optB88-vdW//r²SCAN+rVV10 predicts that the reaction [CHO2]* + Mo(CO)6 → [CHO2]Mo(CO)5* + CO at a full inhibitor layer of HCOOH (bound by HCOOH → CHO2* + ½ H2; 5.6 per nm²), less one molecule per cell, on bare (100) face of TiN (1.78 nm² supercell) (remark: not checked against measurements; from a constrained structure, not a true saddle) has a transition-state energy (relative to the separated reactants) of 0.63 eV.